Calculated properties

[DFT-r2SCAN] Y6Zn5Sn (space group Immm, no. 71): Y 4d PDOS at E_F (states/eV/Y atom) = 1.30, Zn 3d PDOS at E_F (states/eV/Zn atom) = 0.021, Sn 5s PDOS at E_F (states/eV/Sn atom) = 0.023, Sn 5p PDOS at E_F (states/eV/Sn atom) = 0.13